Computed values

LiTi3S6 (lithium titanium sulfide) (P-3m1, no. 164), Zr incorporated on the Ti sublattice (site 2 of 2), sublattice concentration 1/9 by vdW-DF-C09 (remark: doubtful: it includes the strain energy of another functional's geometry) => substitution energy -0.43 eV